F3Mn2O (Cmcm) was studied in r²SCAN+U, where its maximum atomic magnetic moment μ_max equals 4.05 Bohr magnetons, its μ_0M_s equals 1.46 T and its E(lowest non-FM order) − E(FM) equals 10 meV per magnetic atom.
Within r²SCAN+U, F3FeNe (Pm-3m) is found to have a maximum atomic magnetic moment μ_max of 4.09 Bohr magnetons, a μ_0M_s of 0.00 T and an E(lowest non-FM order) − E(FM) of -167 meV per magnetic atom.